HSE06-D3(BJ)//r²SCAN+rVV10 predicts that the reaction [C4H9S]* + HfCl4 → Cl* + [C4H9S]HfCl3 at a full inhibitor layer of butanethiol (bound by BuSH + OH* → C4H9S* + H2O; 4.1 per nm²) on amorphous MoO3 with 4.1 OH per nm² (a model of molybdenum's native oxide) (1.46 nm² cell) (remark: not checked against measurements; one patch of a glass that a learned potential made; the separated products may be too high) has a ΔE_r for non-interacting reactants going to non-interacting products of 1.18 eV.

r²SCAN+rVV10 gives TiO₂ in the rutile structure with Al on 2 of the Ti sites and 1 O site left vacant in 16 formula units (lowest arrangement found, (110) film at 0% biaxial strain, space group Fmm2) (remark: not checked against measurements; for one orientation of the dopants) an O-projected weight of the valence band edge of 0.98, a Ti character of the CBM of 0.95 and an O character of the CBM of 0.05.

detailed balance with unit sticking on RPBE//rev-vdW-DF2 gives C2H4 adsorbed on Ru(10-11) (remark: the same calculation in rev-vdW-DF2 missed its lab check on binding energies) a log10(k_des/s⁻¹) at 200 °C of 8.6, a log10(k_des/s⁻¹) at 300 °C of 10.1 and a log10(k_des/s⁻¹) at 400 °C of 11.0.

scalar-relativistic CCSD(T) predicts that an isolated Si⁰–Fe⁰ atom pair (most stable electronic state found, E = 0 for the dissociated atoms) (remark: not checked against measurements) has an interatomic potential at 0.5 Å of 738.4 eV, an interatomic potential at 0.6 Å of 428.6 eV, an interatomic potential at 0.7 Å of 261.5 eV, an interatomic potential at 0.8 Å of 156.6 eV, an interatomic potential at 0.9 Å of 92.80 eV and an interatomic potential at 1 Å of 55.78 eV.

rev-vdW-DF2//r²SCAN+rVV10 gives the etch step *NH + HCl(g) → Cl (on 1 Ga) + *NH-H (HCl splitting its H-Cl bond) on GaN(10-10) surface passivated with one fluorine atom on every top-layer gallium and one hydrogen atom on every top-layer nitrogen (cell area 0.99 nm²) (remark: not checked against measurements) an energy change on adsorption of the intact reactant (negative if bound) of -0.42 eV and a ΔE (separated reactants → product) of 1.01 eV.

r²SCAN-D4//ωB97X-D3(BJ) predicts that the reaction of TiF₄ with H₂O₂ to form Ti(OOH)F₃ and HF in the gas phase (remark: the same calculation in ωB97M-V missed its lab check on activation energies; the saddle lies below the separated products) has a ΔH‡(298 K) relative to separated reactants on the singlet surface of 5.0 kJ/mol.

r²SCAN + Kubo-Greenwood on PBEsol geometries gives randomly placed W atoms on Si sites in W5Si3 in I4/mcm (6.2 per 100 lattice sites, or 17% of the Si sites, atoms at rest, averaged over directions) (remark: not checked against measurements; spin-orbit coupling, which is left out, would probably raise it) a residual electrical resistivity of 125 micro-ohm cm and a ρ_res/c (c = defect concentration) of 20 μΩ cm per % of sites.

transition-state theory on HSE06-D3(BJ)//r²SCAN+rVV10 gives HfCl4 adsorbed on a full inhibitor layer of trimethoxy(propyl)silane (bound by Si(nPr)(OMe)3 + H* → SiC5H13O2* + CH4O; 2.8 per nm²) on amorphous SiO2 with 4.1 OH per nm² (1.45 nm² cell) (remark: not checked against measurements; one patch of a glass that a learned potential made; the slab has a lower form; with estimated vibrations) an activation energy for molecular desorption from the Arrhenius equation at 250 °C of 0.95 eV, a log10 of the molecular desorption rate constant in s⁻¹ at 150 °C of 7.7, a log10 of the molecular desorption rate constant in s⁻¹ at 250 °C of 9.9 and a log10 of the molecular desorption rate constant in s⁻¹ at 350 °C of 11.4.

r2SCAN gives the W_Ga defect in zinc blende GaP in F-43m (ground-state configuration in each charge state) (remark: not checked against measurements) a V_rel (q = -1, E_F = VBM) of 1.2 Å3, a relaxation volume ΔV_rel of the -1 charge state, Fermi energy at the conduction band edge of 4.3 Å3, a strain derivative of the defect formation energy, dE_f/dε, for biaxial tension in the (001) plane, q = -1, E_F at the VBM of -8 meV/% and a linear coefficient of E_f(ε) for uniaxial stress in the [110] direction, ε > 0 in tension, charge state -1, ε_F at the VBM of -4 meV/%.

rev-vdW-DF2//r²SCAN+rVV10 gives the reaction RuO4 → RuO3* + O* at a full inhibitor layer of pivalic acid (bound by tBuCOOH → C5H9O2* + ½ H2; 3.4 per nm²) on bare Cu(111) (1.48 nm² cell) (remark: not checked against measurements; from a constrained structure, not a true saddle; the inhibitors move aside, over an unknown barrier) an apparent barrier (transition state vs. separated reactants) of -1.46 eV, a reaction barrier from the adsorbed state of 0.85 eV and a transition-state destabilization by the inhibitor (positive if raised), inhibited minus uninhibited surface at their respective best sites of 0.34 eV.

ωB97M-V with measured sublimation enthalpies predicts that the reaction Mo(CO)6(g) + 3 H2O2(g) → Mo(s) + 3 CO2(g) + 3 CO(g) + 3 H2O(g) (remark: this method missed its lab check) has a ΔH_rxn(298 K) of -9.81 eV.

RPBE//rev-vdW-DF2 predicts that CH₂NC(CH₂)N(a) → CH₂CN(a) + CH₂N(a) at the Si-terminated NiSi₂(111) surface (remark: not checked against measurements) has an energy change of the surface reaction, each species adsorbed on its own of 0.06 eV.

PBEsol on r²SCAN+rVV10 geometries predicts that Nb in place of Hf at the 180° domain wall on (010) in polar orthorhombic (Pca21) HfO2 (with the tetragonal pattern kept and the polar layers in register, charge +1, defect at (0, 0, 0) of the non-polar parent's cell, one defect per 53 Å² of wall, wall moving with oxygen staying in its cation tetrahedron) (remark: not checked against measurements; uncorrected for its images' field, which can attract the wall) has an energy barrier for the domain wall to step through the defect in the easier direction of 0.327 eV, a migration barrier for the domain-wall step through the defect, harder direction of 0.357 eV, a ΔE_barrier for the DW to pass the defect, overall, easier direction of 0.447 eV and a highest overall energy barrier for domain-wall motion past the defect in the harder direction of 0.448 eV.

r²SCAN+rVV10 predicts that pseudomorphic Ti on V(100) (2 monolayers) (remark: the slab's magnetism may be an artefact) has an electron work function of 4.07 eV, a shortest distance between the first layer and substrate V atoms of 2.74 Å, a top-layer spin magnetic moment per atom (Hirshfeld, absolute value) of 0.95 μ_B and a d-band centre of the outermost atomic layer, referenced to the Fermi energy of 1.20 eV.

r²SCAN-D4//ωB97X-D3(BJ) predicts that gaseous SnH(NMe2) (name: (dimethylamido)hydridotin) (remark: not checked against measurements) has a vertical ionization potential of 8.24 eV, a first adiabatic ionization energy of 7.60 eV, an electron affinity (vertical) of 0.49 eV, an adiabatic EA of 0.71 eV and a VDE (anion) of 0.87 eV.

r2SCAN gives a Ga atom (neighbours O at 1.88, 1.92, 2.00, 2.01 and 2.03 Å; nearest metal Ga at 2.85 Å; 4.36 Å from the defect) at an O vacancy holding two H (charge +1; as H2; the missing O was bonded to 3 Ga; nearest metals Ga at 1.7 Å, Ga at 2.6 Å, Ga at 2.8 Å, Ga at 2.9 Å and Ga at 3.4 Å) in amorphous Ga-Zn oxide (Ga:Zn = 5:1) (remark: a learned potential made the glass; this form is never the stable one in HSE06) an integrated s spin density within the atom's PAW sphere of 0.004 electrons, a p-projected spin density integrated over the atomic PAW sphere of 0.003 electrons and a d-projected spin population within the atomic PAW sphere of 0.001 electrons.

PBEsol predicts that the polar Pca2₁ phase of Hf₀.₅Zr₀.₅O₂ with 6.25 cat.% Gd and compensating vacancies on 1.56% of O sites (no applied stress, random alloy modelled by one Hf₁₅Zr₁₅Gd₂O₆₃ SQS, single-domain, axis convention: 1 the longest axis, 3 parallel to P on the fluorite-referenced branch) (remark: not checked against measurements) has a second-order elastic constant C11 of 357 GPa, a second-order elastic constant C22 of 367 GPa, a second-order elastic constant C33 of 361 GPa, a second-order elastic constant C23 of 124 GPa, a second-order elastic constant C13 of 115 GPa and a second-order elastic constant C12 of 145 GPa.

HSE06 on r²SCAN geometries predicts that a Zn atom (bonded to 4 O; 2.42 Å from the defect) at an O vacancy holding two H (charge +2; as one H on metal and a hydroxyl; the missing O was bonded to 1 Ga and 3 Zn; nearest metals Zn at 1.8 Å, Zn at 1.9 Å, Zn at 2.7 Å, Ga at 3.1 Å and In at 3.4 Å) in amorphous InGaZnO₄ (remark: such values missed their lab check; a learned potential made the glass) has a ⁶⁷Zn quadrupole coupling C_Q (eQV_zz/h) of 14.5 MHz.

HSE06 gives As on Si's site next to interstitial Si in diamond cubic Si in Fd-3m (in its lowest form at each charge) a formation energy change ΔE_form at the VBM for defect charge +1 and a -1.5% hydrostatic change in cell volume of 158 meV, a formation energy change ΔE_form at the VBM for defect charge +1 and a +1.5% hydrostatic change in cell volume of -155 meV, an E_f(ε) − E_f(0) for charge state q = +1 with E_F at the VBM, biaxial strain ε = -2% in the (001) plane, most favorable orientation of 304 meV, an E_f(ε) − E_f(0) for charge state q = +1 with E_F at the VBM, biaxial strain ε = +2% in the (001) plane, most favorable orientation of -175 meV, a formation energy at -1% strain under [110] uniaxial stress relative to the unstrained crystal, charge state +1, energetically most favourable orientation, Fermi level at the valence band maximum of 87 meV and a formation energy at +1% strain under [110] uniaxial stress relative to the unstrained crystal, charge state +1, energetically most favourable orientation, Fermi level at the valence band maximum of -100 meV.

HISS predicts that interstitial oxygen in amorphous indium gallium zinc oxide (In:Ga:Zn = 1:4:1) (mean value over the sites) (remark: a learned potential made the glass; not checked against measurements, and a related check on crystals missed) has a trap depth E_c − E_t (0/2-) of 1.72 eV and a trap level E_t − E_v (0/2-) of 2.20 eV.

r²SCAN+rVV10 predicts that an adsorbed Rh monomer on the clean (001) surface of beta-Mo₂N (before reaction with the surface) (remark: this method missed its lab check; the slab's magnetism may be an artefact) has a −E_ads, relative to the free atom (positive for stable adsorption) of 5.14 eV.

CCSD(T)//ωB97X-D3(BJ) predicts that the gas-phase ion-pair formation e⁻ + TeOCl → TeO⁺ + Cl⁻ + e⁻ (remark: not checked against measurements) has a 0 K thermochemical limit for the reaction of 8.14 eV.

HSE06 on r²SCAN geometries gives the metal atom (of those within 4 Å) whose 1s level changes most at an O vacancy (charge +2) in amorphous oxide of In and Zn in the atomic ratio 1:2 (remark: such values missed their lab check; a learned potential made the glass; some sites include a lasting rearrangement of the glass) a mean absolute ⁶⁷Zn quadrupolar coupling constant C_Q over 4 sites where that atom is Zn of 53.8 MHz, a minimum magnitude of the ⁶⁷Zn quadrupolar coupling constant C_Q over 4 sites where that atom is Zn of 48.7 MHz, a highest absolute value of C_Q(⁶⁷Zn) across 4 Zn-occupied sites of 56.2 MHz and a variability (1 SD) in the magnitude of the ⁶⁷Zn QCC (C_Q) across 4 Zn-occupied sites of 3.5 MHz.

DD-RSH-CAM gives vanadium incorporated on the zirconium sublattice in ZrO₂ in P4₂/nmc a d_NN(V–O) at q = -2 of 2.11 Å, an off-center displacement of V (charge state -2) of 0.29 Å, a d_NN(V–O) at q = -3 of 2.04 Å and an off-center displacement of V (charge state -3) of 0.28 Å.